Computed values

## TiNi₂Al₉ (No. 2)
DFT (PBEsol) results
mean nearest-neighbour (NN) distance of titanium for a coordination number of 12: 2.769 Å